r2SCAN+rVV10 on rev-vdW-DF2 geometries gives an ordered monolayer of the phosphonic acid C4H11O3P (R-PO(OH)2 → RPO3H* + H*, R = butyl, H* on a surface anion) on bare (001) surface of the monoclinic polymorph of ZrO2 (remark: not checked against measurements; the surface may rebuild to a lower form; a small difference, which magnifies errors; at one density or more, protons moved, so the layer isn't quite the equation's product; at one density or more, includes a rearrangement of the surface) a grafting energy per additional molecule between grafting densities of 2.48 and 3.73 nm⁻² (negative = favourable) of -2.9 eV. PBE0-D3(BJ)//ωB97X-D3(BJ) gives the gas-phase ion-pair formation e⁻ + W(NMe2) → W⁻ + NMe2⁺ (rearranged) + e⁻ (remark: not checked against measurements) a thermochemical threshold at 0 K of 8.26 eV. r2SCAN predicts that Ge at the Ir(111)/α-quartz SiO2(0001) coincidence interface with O-terminated SiO2 (one impurity atom per 0.83 nm², near-coincidence match of 13:4 surface cells, in-plane rotation 13.9°, misfit accommodated by straining SiO2 -0.4% and -0.4%) (remark: this method missed its lab check; an idealized interface, with no sites tried inside the SiO2; the partner has distorted; may depend strongly on the coverage; the fracture surfaces are metastable; the bare oxygen-rich face may have a lower form) has a Rice-Wang ΔW_sep per solute, solute retained on the cleaved Ir surface (< 0 embrittling) of 0.11 eV and a segregation-induced change in ideal work of fracture per unit area, solute ending up on the Ir fracture surface of 0.02 J/m^2. r2SCAN with HSE06 band edges predicts that Pt_Zr in ZrHfO4 in Cmmm, orthorhombic (remark: a charge may not be stable; such peaks were too low in GaN) has an Eem (radiative h⁺ capture, initial charge -1) of 1.95 eV. RPBE predicts that Cl diffusion along the coincidence interface of Mo(110) with bcc Ta(110) (coincidence lattice with 9:8 surface cells, θ = 19.5°, ε(Ta) = 1.1%, 1.1%) (remark: the same calculation in r2SCAN missed its lab check; an idealized interface; metastable, as the host can rebuild around the defect; an atom of the conductor has entered the other material) has an Em(Cl_Mo–V_Mo) along [-111] of 4.84 eV and an Em(Cl_Mo–V_Mo) along [1-12] of 4.84 eV. PBE0-D3(BJ) on r2SCAN+rVV10 geometries predicts that the reaction Si-O + CH3OH → Si-OCH3 + H-O of one molecule with one Si-O bond in amorphous Zn2SiO4 network (for cleavage of an individual 1.58 Å Si–O bond chosen for a low-lying transition state, target Si bearing 4 O, departing O shared by 1 Si and 1 Zn, bridging angle 136°) (remark: a learned potential made the glass; the attacked bond doesn't fully break; a higher saddle may lie on the way) has a calculated HOMO–LUMO gap of the transition-state cell at Γ of 4.77 eV. DD-PBE0 on HSE06 geometries gives Zn on Al's site in wurtzite AlN in P63mc (charge 0, spin 1/2, about C3v symmetry, nucleus: Al with 4 N at 1.89 to 1.90 Å, 4.91 Å from the atom with the most spin, mean of 3 alike) a ²⁷Al quadrupolar coupling constant of 1.18 MHz and a spin-up minus spin-down electron count in the atom's Voronoi cell of 0.003 electrons. RPBE on rescaled r2SCAN geometries predicts that the Al-F pair (Al on Ru's site and F off-centre on a vacant Ru site) in Ru in P63/mmc (96-site supercell, 3.46 Å apart, on lattice sites 3.79 Å apart, sharing 2 host neighbours, F beside 3 Ru) (remark: the same calculation in r2SCAN missed its lab check on indium's pairs in Cu and Ag; may include binding to the vacancy beside F; the interaction reaches far, so further shells and periodic images may matter) has an Eb (positive if bound) of -0.043 eV. HSE06 gives the Nb_Hf-Si_Hf associate in monoclinic HfO2 in P21/c, monoclinic (charge -1, spin 1, about C1 symmetry, nucleus: O with 3 Hf at 2.11 to 2.24 Å and 1 Nb at 2.22 Å, 2.22 Å from the atom with the most spin) a ¹⁷O principal hyperfine coupling constant (smallest in magnitude) of -0.10 MHz, a principal component of A(¹⁷O) with the second-largest magnitude of -2.10 MHz, an oxygen-17 hyperfine interaction tensor eigenvalue farthest from zero of 4.03 MHz and a core contribution to the ¹⁷O Fermi contact term of 1.44 MHz. PBEsol + Landauer transport gives P substituting for Al at the Σ7 (321)[-111] symmetric tilt grain boundary in CsCl-type RuAl (1.0 solute atoms per nm²) (remark: the same calculation in r2SCAN missed its lab check on pure metals' clean boundaries; may not be converged) a change in specific resistance relative to the clean grain boundary of -0.060 fΩ m², a RA product of 1.01 fΩ m², a R̄ of 58.0 % and a Landauer G/A of 0.5736 ×10¹⁵ S/m². ωB97M-V/C-PCM//B3LYP-D4 predicts that the cleavage of the Sn–O bond in the tin-oxo resist model cluster Sn(OH)3-OSn(OH)2CH3 by aqueous HF (3 addl. explicit H2O, 1 M etchant, alt. path (not lowest found), ligand association at the metal first) (remark: this method missed its lab check; the metal has fewer neighbors than in many solids, so may react far more easily than its film; the metal may hold too few waters; ωB97M-V's barriers on metals are below measured ones; forms with a further bridge, which can be much lower, were left out) has an overall free-energy barrier ΔG‡ (25 °C, largest climb from the reactants or any earlier minimum) of 37.0 kJ mol⁻¹. PBE0-D3(BJ) on r2SCAN+rVV10 geometries predicts that the reaction Si-O + HCl → Si-Cl + H-O of one molecule with one Si-O bond in glassy SiO2 of low density (single typical site: bond length 1.62 Å, Si under attack with 4 O neighbors, departing O with 2 Si neighbors and a bond angle of 123°) (remark: the same calculation in r2SCAN+rVV10 missed its lab check on reaction energies; the glass is a bond-switching model) has a product-state energy with the free molecule plus empty glass as the zero of energy (negative = more stable) of 0.75 eV.